Simulation summary

compound, system, functional, remark, Si–N distance of the forming or breaking bond in the activated complex [angstrom], Hf–O distance of the forming or breaking bond in the activated complex [angstrom], Si–O distance of the forming or breaking bond in the activated complex [angstrom], Hf–N distance of the forming or breaking bond in the activated complex [angstrom]
OH-terminated amorphous SiO₂ (4.1 OH nm⁻²), "reaction O-[C10H23Si]* + HfCp(NMe2)3 → O-Hf(C5H5)(NMe2)2* + [C10H23Si]NMe2 (HfCp(NMe2)3 = (cyclopentadienyl)tris(dimethylamido)hafnium) at a full inhibitor layer of (dimethylamino)dimethyl(octyl)silane (bound by SiMe2(nOct)(NMe2) + H* → SiC10H23* + C2H7N; 2.8 per nm²), less one molecule per cell,, 1.45 nm² periodic slab model", r²SCAN+rVV10, one patch of a glass that a learned potential made; the reference layer relaxed to a lower form; the slab has a lower form, 1.99, 2.70, 1.92, 2.27